strontium calcium titanium oxide (SrCa3Ti4O12) (Pm)
functional: r2SCAN meta-GGA
shear modulus G: 90 GPa
elastic modulus (E): 228 GPa

Zr5BN4 (I4/m), dilute limit of Ta doping
functional: r2SCAN meta-GGA
ΔH_sol(Ta): 0.84 eV
Ta dissolution enthalpy under solute-saturated conditions: 1.19 eV
Ta-induced volume change per dopant atom: -4.2 Å³

Ag8Ga7BTe8S8 (P1)
functional: HSEsol
calculated band-gap energy: 1.66 eV

scandium tin sulfide (Sc5SnS4) (C2/m)
functional: r2SCAN meta-GGA
E_form: -1.77 eV per atom

rock-salt cadmium sulfide (Fm-3m)
functional: the study of doping limits (r²SCAN, against HSE06's band edges)
p-type doping limit above the VBM: 0.16 eV
n-type doping limit below the CBM: -0.838 eV

strontium copper ruthenium fluoride (Sr7CuRu8F48) (P1)
functional: r2SCAN meta-GGA
compression modulus: 36 GPa

technetium arsenide (TcAs4) (P-1)
functional: the study of doping limits (r²SCAN, against HSE06's band edges)
n-type doping limit below the CBM: -0.14 eV
p-type doping limit above the VBM: -2.59 eV

Zr2SiAsTe2 (P-4m2), (001) surface
functional: r²SCAN+rVV10
specific surface energy: 0.20 J/m²

strontium zirconium nitride (SrZr2N3) (Pnma)
functional: r2SCAN meta-GGA
volumetric mass density: 6.26 g/cc
energy above the convex hull of competing phases: 178 meV/atom
cohesive energy: 6.11 eV per atom
total DOS at the Fermi energy: 0.20 per eV per atom

cubic dysprosium oxide, Mo substituting for Dy (Mo_Dy)
functional: the study of a defect in HSE06 (with r²SCAN's lattice and size correction)
remark: 4f levels left out
donor level below the CBM (HSE06): 1.90 eV
defect acceptor ionization energy EA − EV calculated with HSE06: 5.05 eV
HSE06 trap depth of the deepest defect level, relative to the nearest band edge: 2.74 eV

barium scandium oxide (Ba3Sc2O6) (I4/mmm)
functional: HSE06 hybrid DFT
lowest antisite pair formation energy: 2.90 eV

Mg2Al2Se3S2 (P-3m1)
functional: r²SCAN+rVV10
cell volume per atom: 22.0 Å^3/atom